Calculated properties

Ir₃InGa₂ in No. 123 | r2SCAN | magnitude of the Ga quadrupole coupling constant: 3.62 MHz | highest nuclear quadrupole resonance frequency of gallium: 1.81 MHz
Sc₃Pd₄Si₄ in No. 71 | r2SCAN | reflectance at a wavelength of 450 nm: 48 % | reflectance at a wavelength of 550 nm: 51 % | reflectance at a wavelength of 633 nm: 50 % | reflectance at a wavelength of 650 nm: 50 %